First-principles data

compound	symmetry	observed	method	result
YScO3	P63/mmc	YScO3 (perovskite, Pnma): density 4.931 g/cm³ (from unit-cell volume)	DFT-r2SCAN	crystal density 4.47 g/cc; cohesive energy E_c 7.17 eV per atom
Sc2ZrO5	Cmcm	-	DFT-r2SCAN	crystal density 4.01 g/cc; energy above the convex hull of competing phases 20 meV/atom; cohesive energy E_c 7.29 eV per atom
Mn3SiB	Pm-3m	-	DFT-r2SCAN	crystal density 5.26 g/cc; energy above the convex hull of competing phases 362 meV/atom; cohesive energy E_c 4.14 eV per atom; N(E_F) 0.48 per eV per atom
AlCO2N	C2/c	-	DFT-r2SCAN	crystal density 2.99 g/cc; energy above the convex hull of competing phases 341 meV/atom; cohesive energy E_c 5.86 eV per atom
Fe2W2O9	Cmc2_1	-	r²SCAN+U	crystal density 5.55 g/cc; energy above the convex hull of competing phases 75 meV/atom
Fe3Sb2	P-3m1	-	r²SCAN+rVV10	crystal density 7.26 g/cc; energy above the convex hull of competing phases 50 meV/atom; cohesive energy E_c 4.02 eV per atom
BiNi3O6	R-3m	-	r²SCAN+U+rVV10	crystal density 8.02 g/cc; energy above the convex hull of competing phases 258 meV/atom
Si3PCl	Pca2_1	-	r²SCAN+rVV10	crystal density 2.25 g/cc; energy above the convex hull of competing phases 48 meV/atom; cohesive energy E_c 4.26 eV per atom